rev-vdW-DF2 gives Si2Cl6 on an otherwise clean W(110) surface (coverage 0.88 per nm², intact) (remark: at best metastable, as a reacted form is lower in r2SCAN+rVV10) a d_min(Cl_ads-W_surf) of 2.74 angstrom.